Computed values

P-vacancy defect near the interface of a pseudomorphically strained In₀.₅Ga₀.₅P epilayer on GaAs(001) (in the In₀.₅Ga₀.₅P, 0.7 Å away from interface 1, site bonded to 3 gallium and 1 indium atoms) was studied in r²SCAN (remark: one site in one model; one charge is only metastable; includes a wider rearrangement of the stack; not converged with the cell's size; the same calculation in HSE06 missed its lab check), where its transition level above valence band of GaAs (-1/-3) equals 0.99 eV and its transition level above valence band of GaAs (-2/-3) equals 1.00 eV. Within HISS, a near-interface V_Ga at HfO₂/GaAs(110) (IF 2, lower (110) GaAs face against HfO₂, depth 1.1 Å in GaAs, NN: 3 As, 1 O) (remark: one site in one model; the defect moves or rebonds away from this site; the same calculation in HSE06 missed its lab check) is found to have a transition level above valence band of GaAs (0/-1) of 0.27 eV. Within TASK, an As vacancy with added F near the interface of Al2O3 on As-terminated GaAs(001) (0.7 Å into the GaAs from interface 1, the upper As-terminated (001) face of GaAs against Al2O3) (remark: one site in one model; one charge is only metastable; its depth differs with its charge; the same calculation in HSE06 missed its lab check) is found to have a transition level above valence band of GaAs (+2/0) of -0.45 eV and a transition level above valence band of GaAs (+1/0) of -1.29 eV. Within HSE06, an As vacancy near the interface of pseudomorphic Al0.25Ga0.75As on GaAs(001) (2.1 Å into the Al0.25Ga0.75As from interface 1, at a site bonded to 1 Al + 3 Ga) (remark: one site in one model; one charge is only metastable; this method missed its lab check) is found to have a transition level above valence band of GaAs (+3/+1) of -0.13 eV, a transition level below conduction band of GaAs (+3/+1) of 1.38 eV, a transition level above valence band of Al0.25Ga0.75As (+3/+1) of 0.00 eV, a transition level below conduction band of Al0.25Ga0.75As (+3/+1) of 1.57 eV, a transition level above valence band of GaAs (+2/+1) of -0.30 eV and a transition level below conduction band of GaAs (+2/+1) of 1.55 eV.